First-principles data

H-covered Ge(001)-2×1, neutral Bi atom on Ge's site, 1.28 nm² cell | HSE06-D3(BJ)//r2SCAN+rVV10 (remark: r2SCAN+rVV10 missed its lab check) | E_seg(9→3), inter-row site, negative = favourable -0.29 eV | segregation energy from layer 9 to layer 3 (beneath a dimer row), negative if favorable 0.03 eV | segregation energy to the 4th atomic layer from the 9th, between the dimer rows (negative = energetically favored) -0.20 eV | segregation energy from the ninth to the fourth atomic layer (under a dimer row), negative if favourable 0.10 eV | ΔE(9→6), negative when favorable -0.02 eV | segregation energy from the ninth atomic layer to the top atomic layer, with that site's H released to the gas as ½ H2, negative if favourable -1.71 eV